First-principles data

With r²SCAN, we obtain for ZrW2O8 (space group P-3m1) a ΔE_f of -2.65 eV per atom.
With r²SCAN, we obtain for Ra2AuPb (space group Fm-3m) a ΔE_f of -0.59 eV per atom.